DFT results

Within r2SCAN on HSE06 geometries, an aluminum vacancy in θ-aluminium oxide (space group C2/m) (net charge +2, electron spin 3/2, host Al site with 4 bonds to O averaging 1.77 Å, symmetry close to C1) (remark: a lower, rearranged state exists; the state is in doubt; the ground state is unsure) is found to have a N↑ − N↓ summed over all Al atoms of -0.04 electrons and a N↑ − N↓ summed over all O atoms of 3.04 electrons.